tetragonal UNa2F8 (I4/mmm) by DFT (PBEsol) => direction-averaged hole mass mh (harmonic mean) 4.007 m_e